Simulation summary

4H-SiC [P6$_3$mc], -3.6% biaxial strain parallel to (0001), zero out-of-plane strain by DFT (PBEsol) => average electron effective mass 0.34 m₀ [experiment: unstrained SiC (4H, P63mc): electron mass 0.36 m_e (300 K)]
Cd3ZnS4 [Cm], +2.4% uniaxial strain along [100], other dimensions held by optB88-vdW => average electron effective mass 0.12 m₀
monoclinic ordered Sn$_{0.25}$Ge$_{0.25}$Si$_{0.5}$O$_2$ [Pm] by r2SCAN meta-GGA => average electron effective mass 0.36 m₀
trigonal GaAl$_5$Sb$_6$ [P3m1] by r2SCAN meta-GGA => average electron effective mass 0.10 m₀
CaPbSn2O6 [P4mm] by DFT (PBEsol) => average electron effective mass 0.26 m₀
monoclinic ordered Cd$_{0.5}$Hg$_{0.5}$S [Cm], +1% [100] uniaxial strain by AM05 => average electron effective mass 0.06 m₀
monoclinic ordered CdS$_{0.25}$Se$_{0.25}$Te$_{0.5}$ [Pm], at p = 2 GPa by DFT (PBE) => average electron effective mass 0.06 m₀
lithium nitrate [R3̄c] by DFT (PBE) (remark: doubtful) => average electron effective mass 5.09 m₀
monoclinic Ba$_2$LaNbS$_6$ [C2/m] by DFT (PBE) => average electron effective mass 0.49 m₀
ordered Hf$_{0.5}$Ti$_{0.5}$S$_3$, 2D slab, ε$_{biax}$ = +1% in plane by DFT (PBEsol) => average electron effective mass 0.57 m₀
Pb3ZrHf2O9 [P4/mmm] by DFT (PBEsol) (remark: doubtful) => average electron effective mass 0.26 m₀
SnSiO4 [P2], +3% uniaxial strain along [100], other dimensions held by DFT (PBEsol) => average electron effective mass 0.47 m₀
SnS$_2$, 2D slab, ε$_{biax}$ = +4.5% in plane by rSCAN => average electron effective mass 0.42 m₀
monoclinic TaNb$_2$VO$_{10}$ [Pm], +2% [010] uniaxial strain by PBEsol+U (remark: doubtful: the differences between the cells may be largely numerical noise or rounding) => average electron effective mass 1.55 m₀
monoclinic Pb$_2$SiSe$_4$ [P2$_1$/c], -1.5% isotropic strain within the (001) plane by r2SCAN meta-GGA => average electron effective mass 0.48 m₀
rhombohedral ordered ZnSn$_{0.5}$Si$_{0.5}$O$_3$ [R3], +2.4% isotropic strain within the (0001) plane by r2SCAN meta-GGA => average electron effective mass 0.27 m₀
monoclinic ordered Sn$_{0.375}$Si$_{0.625}$ [C2/c], -2.4% [100] uniaxial strain by DFT-LDA => average electron effective mass 0.26 m₀
orthorhombic Sc$_6$InN$_7$ [Immm], -1.5% [010] uniaxial strain by AM05 (remark: doubtful: the gap is so narrow that the bands may be inverted) => average electron effective mass 0.26 m₀
rhombohedral BiInSe$_2$Te [R3m] by PBE+D3(BJ) (remark: doubtful) => average electron effective mass 0.20 m₀
NaMgHCl2 [P2/m] by DFT (PBEsol) => average electron effective mass 0.44 m₀
tetragonal Ca$_2$ScNbO$_6$ [P4/mmm] by DFT (PBE) (remark: doubtful) => average electron effective mass 0.44 m₀
rhombohedral ordered AgTa$_{0.5}$Nb$_{0.5}$O$_3$ [R-3], +1% [0001] uniaxial strain by optB88-vdW => average electron effective mass 0.46 m₀
monoclinic LiBO$_2$ [P2$_1$/c], -1% isotropic strain within the (001) plane by GLLB-SC => average electron effective mass 0.67 m₀
monoclinic GaAl$_2$BN$_4$ [Pm] by revPBE+D3(BJ) => average electron effective mass 0.31 m₀